DFT results

When orthorhombic ScZrCu₂ (space group Cmcm, no. 63) is calculated with DFT (r2SCAN), the shortest Cu–Cu bond length is 2.67 Å, the Sc–Cu nearest-neighbor distance is 2.68 Å and the Zr–Cu nearest-neighbor distance is 2.77 Å.
When orthorhombic La₃Zn₂Al₃ (space group Cmcm, no. 63) is calculated with DFT (r2SCAN), the La 5d orbital occupancy per atom is 2.3, the occupied La 5d band center relative to the Fermi level is -1.85 eV, the La 4f orbital occupancy per atom is 0.1, the occupied La 4f band center relative to the Fermi level is -1.18 eV, the Zn 3d orbital occupancy per atom is 9.9 and the occupied Zn 3d band center relative to the Fermi level is -7.28 eV.